DFT results

According to optB88-vdW//rev-vdW-DF2, the dissociation of adsorbed cyclo[CH(SiH)CHCHCHCH] into adsorbed Cp and SiH on the Si-terminated (112) surface of tetragonal MoSi2 (remark: not checked against measurements; the surface itself rearranges) has a reaction energy at infinite separation of the adsorbed species of 0.27 eV.
At the one-shot HSE06 on r²SCAN+rVV10 orbitals and geometries level, an unsupported (101) nanosheet comprising 2 cationic layers of t-HfO2 (P42/nmc) (indices referred to a 3.6 × 3.6 × 5.2 Å cell, in-plane lattice parameters optimized, as-cut areas used, clean surfaces) (remark: not checked against measurements; the film left that phase as it relaxed, and what it became depends on the search) shows a surface excess energy per unit area relative to the parent crystal, averaged over both sides of 0.756 J/m^2 and a ΔE vs. bulk monoclinic (P21/c) of 682.7 meV per cation.
At the HSE06 on r²SCAN geometries level, the 21 Ga atoms in amorphous In-Ga-Zn oxide (In:Ga:Zn = 1:3:6) (defect-free, quenched sample 3) (remark: such values missed their lab check; a learned potential made the glass) shows a mean absolute C_Q(⁷¹Ga) (all sites) of 15.0 MHz and an average magnitude of C_Q(⁷¹Ga) for the 19 Ga atoms bonded to 4 O of 15.8 MHz.
At the HSE level, a magnesium substitutional on silicon in 4H-SiC (4H polytype, charge 0, spin 1, on the quasi-cubic site of Si, about Cs symmetry, nucleus: Si with 4 C at 1.85 to 1.89 Å, 1.85 Å from the atom with the most spin, mean of 2 alike) (remark: the isotropic part lacks core polarization) shows an A_iso(²⁹Si) of 14.0 MHz and an axial component b of the ²⁹Si hyperfine tensor (A∥ = a + 2b) of -0.40 MHz.
At the r²SCAN+rVV10 level, a Hf atom (bonded to 4 Cl, and to 3 O of the surface) of intact adsorbed HfCl4 on bare alpha-Al2O3 (0001) (coverage 0.73 × 10¹⁴ cm⁻²) (remark: at best metastable, as a reacted form is lower) shows a shortest Hf-Cl bond distance of 2.41 angstrom, a max. Hf-Cl bond distance of 2.62 angstrom, a closest Hf–O contact distance to the surface of 2.07 angstrom, a max. Hf-O bond length (adsorbate-substrate) of 2.28 angstrom and a z − z(top heavy atom of the adsorbate-free surface) of 1.5 angstrom.
According to r²SCAN, amorphous indium gallium zinc oxide (In:Ga:Zn = 1:1:2 in atomic ratio) with interstitial oxygen (at a site where it rests at charge 0 as a peroxide ion, with O bonded to Zn at 1.98 Å, In at 2.30 Å, In at 2.33 Å, and O bonded to Zn at 2.05 Å, Zn at 2.30 Å, Fermi level at the conduction band minimum, against ½O2) (remark: a learned potential made the glass; not checked against measurements, and a related check on crystals missed; one site in one model) has an E^f (q = -2) of -1.50 eV.
At the ωB97M-V/SMD//B3LYP-D4 level, the cleavage of the Si-N bond in SiH3-NHSiH3 (a model cluster for hydrogen-rich silicon nitride or polysilazane) by aqueous HF (3 extra explicit H2O, [etchant] = 1 M, associative pathway) (remark: this method missed its lab check) shows an electronic energy of the pre-reaction complex with respect to the separated reactants of -17.2 kJ/mol, an electronic energy change from the separated reactants to the first transition state (forming the Si-F bond) of 3.2 kJ/mol, a ΔEel(separated reactants → intermediate adduct) of -73.8 kJ/mol, an Eel(TS2, Si–N cleavage) − Eel(separated reactants) of -51.0 kJ/mol and a ΔE_elec of the product complex vs. separated reactants of -69.8 kJ/mol.
At the r²SCAN+rVV10 level, Ca and V co-doped wurtzite AlN (4.17% and 2.08% of cation sites, respectively) (zero stress, one Al45Ca2VN48 special quasirandom structure (SQS)) (remark: this method missed its lab check) shows an ε∞,⊥ of 4.45 and an εzz^∞ (z ∥ c) of 4.68.
At the HSE06 on r²SCAN geometries level, 4H-SiC (space group P6₃mc) in which Te replaces 6.25% of the C atoms (3.0×10²¹ cm⁻³) (periodic supercell, dopant charge state q = 0, h site next to 4 Si, undoped r2SCAN cell parameters, site point group 3m, SOC not included) (remark: not checked against measurements; another form is close in energy, and other methods may prefer it; the valence band edge is ill-defined) shows a computed mean energy of the second-lowest impurity band in the gap (above the valence band edge) of 1.25 eV, a computed bottom of the second-lowest impurity band in the gap (above the valence band edge) of 0.89 eV, a computed top of the second-lowest impurity band in the gap (above the valence band edge) of 1.75 eV, a filling of the second-lowest impurity band in the gap of 100 %, a share on Te of the second-lowest impurity band in the gap of 18 % and a share on Te's neighbors of the second-lowest impurity band in the gap of 32 %.
At the RPBE on r²SCAN+rVV10 geometries level, a short-circuited Al(111)/wurtzite Al0.67Sc0.33N(0001)/Al(111) capacitor (MFM stack with abrupt interfaces, single-domain FE of 10 cation layers, lower-fraction cation in ordered zigzag chains, FCC aluminum strained to the FE lattice) (remark: the same calculation in HSE06 missed its lab check; an electrode reconstructed) shows a conduction-band offset from the electrode Fermi level (P away from the interface) of 0.83 eV, a conduction-band offset from the electrode Fermi level (P toward the interface) of 0.98 eV, a Φp (P pointing away from the interface) of 2.17 eV and a hole Schottky barrier height with polarization pointing toward the interface of 2.02 eV.
According to RPBE//r²SCAN+rVV10, the reaction Zr(hfac)3* + F* + Hhfac(g) → Zr(hfac)4* + HF(g) at a top Zr atom (originally bonded to 6 F) on (100)-oriented β-ZrF4 surface (1.54 nm² surface cell) (remark: not checked against measurements; a state may be metastable; crowded by its periodic images) has a ΔE_uptake of the ligand of -0.59 eV.
At the HISS level, interstitial hydrogen near the interface between amorphous HfO2 and the underlying amorphous InGaZnO4 (3.3 Å into the amorphous HfO2 from interface 2, bonded to 1 O in charge +1 and to 1 Hf + 1 In in charge -1, EF at the VBM of amorphous InGaZnO4, vs. H2 molecules) (remark: one site in one model; not checked against measurements) shows a defect formation energy E_f for q = +1 of -3.73 eV.
At the ωB97M-V//ωB97X-D3(BJ) level, the dissociation of TiF(NH3)⁻ into Ti(NH3) and F⁻ in the gas phase (remark: not checked against measurements) shows an energy of dissociation at 0 K of 3.21 eV.
According to r²SCAN, an In atom (bonded to 5 O; 2.43 Å from the defect) at interstitial H (charge +1; as a hydroxyl; nearest metals In at 2.4 Å, In at 2.5 Å, Ga at 2.6 Å, In at 2.8 Å and In at 3.0 Å) in amorphous indium gallium zinc oxide with an atomic ratio of In:Ga:Zn = 2:1:1 (remark: not checked against measurements; a learned potential made the glass; without the cell's charged background, about 0.2 eV higher per unit of positive charge; with the core hole its sign may differ) has an In 1s binding energy shift in the initial-state approximation, relative to the In mean in the pristine film of 0.17 eV and an In 1s binding energy shift without final-state effects, relative to the same atom in the absence of the defect of 0.38 eV.
At the HSE06 on r²SCAN+rVV10 geometries level, non-polar orthorhombic (Pbcn) HfO2 with Sr on 3.12% of the cation sites and compensating vacancies on 1.56% of the O sites (clamped to the polar phase's (001) plane at -2% biaxial strain, in its own lowest orientation, one quasi-random Hf31SrO63 cell) (remark: not checked against measurements) shows a highest occupied electronic level measured from that of the polar Pca2_1 film, with energies lined up at the anions of -0.23 eV and a conduction band minimum relative to that of the polar Pca21 film (aligned at the anions) of -0.29 eV.
According to HSE, interstitial C in beta-Ga2O3 (C2/m) (net spin 1 μB at charge +3 and 0 μB at charge +2, in a metastable form at charge +3) (remark: one charge is never the lowest (negative U); such energies were too low in their lab check) has a vertical emission energy for radiative electron capture at charge state +3 of 0.96 eV.
At the PW6B95-D3(BJ)//ωB97X-D3(BJ) level, the reactant complex of the gas-phase ligand exchange Mo(CH2CHCH2)Cp(CO)2 + AlH3 → MoH(CH2CHCH2)(CO)2 + AlH2Cp (singlet) (remark: not checked against measurements) shows an enthalpy relative to the separated reactants at 298 K of -59.5 kJ/mol.
At the ωB97M-V//r²SCAN+rVV10 with a CCSD(T) cluster correction level, the etch step (*Si)SiCl3 → *SiCl + SiCl2(g) (SiCl2 leaving; once the site has reacted with 2 Cl2) on (2×1) Si(100) with Cl on every dimer atom, one each (1.18 nm² surface cell) (remark: r2SCAN+rVV10 missed its lab check on desorption; includes the strain of a crowded layer) shows a net reaction energy after product desorption of 0.83 eV and a reaction energy of the product desorption step of 0.10 eV.
At the r²SCAN+rVV10 level, HCOOH adsorbed on a clean amorphous InGaZnO4 surface (intact molecule, surface coverage 0.86 nm^-2) (remark: one small patch, and a learned potential made the glass; at best metastable, as a reacted form is lower in r2SCAN+rVV10) shows a deformation energy of the surface of 0.23 eV, a deformation energy of the adsorbate of 0.22 eV, an adsorbate-slab interaction energy, excluding deformation energies of -1.95 eV, a nonlocal dispersion contribution to the adsorption energy of -0.19 eV, a ΔZPE of adsorption of 0.04 eV and a highest harmonic vibrational frequency of the adsorbate of 3085 cm-1.
At the RPBE level, Zr on Ag's site in Ag (Fm-3m) (remark: the same calculation in PBEsol missed its lab check) shows a principal value of the isotropic elastic dipole tensor, P (positive = expansive) of 1.5 eV.
At the r²SCAN-D4//ωB97X-D3(BJ) level, dissociative ionization of gaseous Si(SiCl3) by electron impact yielding Si⁺ + SiCl3 + 2 e⁻ (remark: not checked against measurements) shows a thermochemical reaction threshold ΔE(0 K) of 11.00 eV.
According to r²SCAN + transition-state theory with r²SCAN vibrations, Cu3Al (Pmmn) (stoichiometric crystal, with the a axis shorter than b) (remark: this method missed its lab check on diffusion in compounds; leaves out a mechanism that could be faster; a lower path may exist) has a diffusion activation energy Q in the c direction at 300 °C for net transport of entire formula units (not tracer diffusion) of 2.23 eV, a base-10 logarithm of the formula-unit diffusion coefficient for net, non-tracer transport parallel to c, in cm²/s, at 100 °C of -31.2, a base-10 logarithm of the formula-unit diffusion coefficient for net, non-tracer transport parallel to c, in cm²/s, at 300 °C of -20.6, a base-10 logarithm of the formula-unit diffusion coefficient for net, non-tracer transport parallel to c, in cm²/s, at 400 °C of -17.7, a D0,c(formula unit), net transport, not tracer of 0.1 cm²/s and a pressure-derived activation volume Va of the formula-unit mass-transport diffusivity (non-tracer), along [001] of 0.91 atomic volumes.
At the r²SCAN+rVV10 level, the etch step (*NH)3SiF + H(g) → (*NH)2SiF• + *NH2 (H• breaking the Si-N back bond, from the N side; NH in place of three of the site's O neighbours) on α-cristobalite SiO2(101) with 4.9 ≡Si-OH per nm² (one OH per surface Si bearing it) (1.63 nm² surface cell) (remark: the saddle covers only part of the step) shows a QTAIM charge of the reacting Si atom in the transition state of 2.98 e, a QTAIM charge of the reacting N atom in the transition state of -1.77 e and a QTAIM charge of the reacting H atom in the transition state of 0.31 e.
At the ωB97X-D3(BJ) level, gaseous GeOI (name: iodooxogermanium) shows a harmonic vibrational frequency of mode 1 of 3 (ascending order) of 128 cm-1, a harmonic vibrational frequency of mode 2 of 3 (ascending order) of 234 cm-1 and a harmonic vibrational frequency of mode 3 of 3 (ascending order) of 912 cm-1.